## Ga2 In1 Sb3 (I-4m2)
r2SCAN+D3(BJ) results
remark: doubtful: the gap is so narrow that the bands may be inverted
hole effective mass (harmonic mean over directions): 0.042 mₑ